Simulation summary

compound	symmetry	system	functional	isomer shift (IS) at the Sb site relative to InSb [mm/s]	quadrupole coupling eQV_zz at the Sb site [mm/s]	Sb-site V_zz [×10²¹ V/m²]	η_Q(Sb)
RhSbO4	P21/c	121Sb Mössbauer spectrum	r2SCAN	7.10	5.19	-11.8	0.12
monoclinic CsSbS2	P2_1/c	121Sb Mössbauer parameters	r2SCAN+rVV10	-4.07	12.46	-28.4	0.64
hexagonal Sc10Si3Sb3	P-62m	121Sb Mössbauer parameters	r2SCAN	1.71	-4.88	11.1	0.10
rhombohedral SrAg4Sb2	R-3m	121Sb Mössbauer parameters	r2SCAN	0.81	-0.87	1.98	0.00